With r2SCAN+rVV10 with HSE06 band edges, we obtain for an As-for-Se substitution (As_Se) in Sb4P6Se18 (space group P21/c, No. 14) (at (0.16, 0.65, 0.11) on a 4e lattice site) a (−/+) level relative to the valence band maximum of 0.66 eV and a (−/+) level's depth below the conduction band minimum of 1.41 eV.